Q: What does revPBE+D3(BJ) give for AlB2N2Sb in Cm (remark: doubtful: it relaxed to a cell whose proportions differ from the given one's by over 8%)?
A: The volume is 13.6 Å³ per atom.